Simulation summary

PBEsol predicts that ZnNbVO6 (Cm) has a volume of 11 Å³ per atom.
SOGGA11 predicts that Co3Pt2 (P-3m1) (-0.75% isotropic strain within the (0001) plane) has a volume of 13 Å³ per atom.
r2SCAN gives Ca3Sc2HfO9 (P-3m1) a volume of 14 Å³ per atom.
PBEsol gives Ti5CrMn6 (Immm) (at a pressure of 5 GPa) a volume of 12 Å³ per atom.